SiH3Cl adsorbed on the Si-terminated C54-TiSi2(111) surface precovered with 8.8 Si atoms/nm², 1.36 nm² cell by optB88-vdW//rev-vdW-DF2 (remark: the same calculation in rev-vdW-DF2 missed its lab check on clean surfaces) -> energy of adsorption (negative = exothermic) -0.39 eV
B-tantalum pentoxide (C2/c, monoclinic), As substitutional on Ta by HSE06 -> nearest-neighbour As–O distance, charge state +2 1.71 Å, off-center displacement of As (charge state +2) 0.19 Å, nearest-neighbour As–O distance, charge state +1 1.81 Å, off-center displacement of As (charge state +1) 0.24 Å, nearest-neighbour As–O distance, charge state 0 1.76 Å, off-center displacement of As (charge state 0) 0.13 Å
In2O3 with an amorphous structure, O atom (bonded to 4 In; 3.88 Å from the defect) at an O vacancy (charge +2; the missing O was bonded to 3 In; nearest metals In at 2.4 Å, In at 2.6 Å, In at 2.8 Å, In at 3.8 Å and In at 3.9 Å) by HSE06 on r²SCAN geometries (remark: such values missed their lab check; a learned potential made the glass) -> C_Q(¹⁷O) 2.40 MHz
2-atom Mo cluster on TiN(111) terminated by a complete F layer at the positions of the next N layer, unreacted with the surface by PBEsol (remark: the same calculation in r2SCAN+rVV10 missed its lab check; rests on an intact structure that is metastable against reacting with the surface; an idealized termination) -> energy of the heaped or upright form less the flat-lying form 0.01 eV